Computed values

According to DFT (r2SCAN), Cu2ZrTe3 (space group C2/m) (at 6 GPa) has a lattice parameter a of 19.78 Å, a b of 3.959 Å, a lattice parameter c of 7.078 Å, a calculated density of 7.266 g/cc, an average distance from each atom to its closest neighbor of 2.589 Å and a shortest Zr nearest-neighbour distance of 2.751 Å.
According to r2SCAN+rVV10, Sc6InBi2S3 (space group C2/m) has a density of states within about 0.4 eV of the Fermi energy of 0.599 states/eV per atom.
At the r2SCAN+D3(BJ) level, ZrTeSe2S2 (space group P-1) shows a calculated density of 4.815 g/cc, an average distance from each atom to its closest neighbor of 2.634 Å, a lattice parameter a of 7.114 Å, a b of 7.159 Å, a lattice parameter c of 7.566 Å and an average distance from the Zr site to its 6 nearest neighbors of 2.643 Å.
At the r2SCAN+SOC level, TaNb2Mo5 (space group I4/mmm) shows a density of states within about 0.2 eV of the Fermi energy of 0.512 states/eV per atom.